{"compound": "CHCHO(ads) → C₂H₂(ads) + O(ads) on the Ru(101̄1) surface", "method": "r2SCAN+rVV10//rev-vdW-DF2", "remark": "the same calculation in rev-vdW-DF2 missed its lab check", "reaction barrier measured from the adsorbed reactant [eV]": 0.62}